Computed values

1. Fe2Ga3Al3 (P2/m), Ge substituting for Ga (site 2 of 3), 1 in 12: PBE (remark: doubtful: the moment doesn't fit the electron count, so bands are partly filled on this k-mesh) net spin moment of the cell 0.711 μB, largest spin moment on one atom 0.111 μB